Simulation summary

LDA run on Ta2NbC3 in P-3m1 finished: density of states within about 0.4 eV of the Fermi level = 0.325 states/eV per atom
LDA run on HfTe2 (hafnium(IV) telluride) in P-3m1, ultrathin sheet, 1 layer finished: work function = 4.97 eV
PBEsol run on Ga3AlIn2N6 in P31m finished: volume = 12.5 Å³/atom
PBEsol run on CuPt-ordered InGaAs2 in R3m, neutral As-on-Ga antisite, 28-atom cell finished: mean outward shift of the defect site's first shell of neighbours = 0.109 Å, largest shift of a host atom = 0.168 Å
PBEsol run on SnSi5(010) surface in Imm2, 17.8 Å film, hydrogen-capped finished: electron affinity = 3.83 eV
PBEsol run on BaAg2SnSe4 in I222, (001) surface, 8.6 Å film (remark: doubtful: it includes the strain energy of another functional's geometry) finished: surface energy = 0.30 J/m2
PW91 run on PtZnGa2Al2(010) surface in R3m, 8.4 Å film finished: work function = 4.43 eV
PBE run on α-quartz GeO2 in P3221, (0001) surface, 9.6 Å film finished: ionization potential = 8.25 eV
HSE06@PBE run on Cd2SeS in P-4m2, neutral sulfur vacancy, 32-atom cell finished: theoretical widest gap near the Fermi level = 2.388 eV, theoretical gap between filled and empty levels = 2.388 eV
PBE run on CaGaGeH(11-20) surface in P3m1, 6.2 Å film finished: surface energy = 0.74 J/m2
rSCAN run on Mg3AsP in Cmme finished: electron effective mass = 0.29 m_e
PBE+D3(BJ) run on NbMoSe4 in P-6m2, vanadium replacing molybdenum, 1 in 4 (remark: doubtful) finished: density of states within about 0.4 eV of the Fermi level = 0.527 states/eV per atom
WC run on MgPb, slab model of the (100) surface, about 11 Å thick (on the ordered crystal's own axes), with Zn for the outermost Mg finished: work function = 3.78 eV
PBEsol run on SiGe in R3m, neutral silicon vacancy (next to 1 Ge and 3 Si), under +2.4% of biaxial strain in the (0001) plane ({111} on the underlying cubic axes), 32-atom cell finished: mean outward shift of the defect site's first shell of neighbours = -0.547 Å, largest shift of a host atom = 2.131 Å
PBEsol run on Hf2CN in P-3m1, Ti substituting for Hf, 1 in 18 finished: density of states within about 0.4 eV of the Fermi level = 0.302 states/eV per atom
LAK run on D022 VAl3 in I4/mmm, Ge substituting for Al (site 2 of 2), 1 in 27 finished: density of states within about 0.4 eV of the Fermi level = 0.192 states/eV per atom